Simulation summary

| Crystal | System | Functional | Remark | Result |
|---|---|---|---|---|
| CH3CC* dissociation to CH2CC* + H* on Si-terminated IrSi(011) (cell axes ordered b < a < c) | - | rev-vdW-DF2 | - | C-H separation at the saddle point for the dissociating bond 1.65 angstrom; ν_imag of the transition state (magnitude, slab frozen) 689 cm-1; net QTAIM charge on the adsorbate in the transition state -0.87 e; ZPE(TS) − ZPE(reactant state) -0.19 eV |
| InP (F-43m) with a substitutional tin concentration of 1.2×10²¹ cm⁻³ (6.25% of the indium sublattice) | neutral dopants in a periodic supercell, lattice constants fixed at the undoped r2SCAN+rVV10 values, without SOC | HSE06 on r²SCAN geometries | this method missed its lab check; the sampled k-points may miss some valleys | upward shift of the absorption onset energy (pristine host, same electron density, uniform neutralising background) 1.182 eV; optical mass of the pristine host at the same free-electron density with compensating jellium 0.290 m0; unscreened plasma energy ħω_p of the undoped host at the same electron density in jellium 2.41 eV |